DFT results

Ca4IrPt [C2/c] by r2SCAN => plasma energy ħω_p 2.68 eV, v_F,rms 4.21 ×10⁵ m/s, ρλ 30.2 ×10⁻¹⁶ Ω m², smallest intraband plasma frequency 2.14 eV, max. plasma freq. 3.37 eV, resistivity × MFP along the best axis 20.6 ×10⁻¹⁶ Ω m²
LaPtRh [P-6m2] by r2SCAN => shortest Rh–Pt bond length 2.52 Å, shortest La–Rh bond length 3.23 Å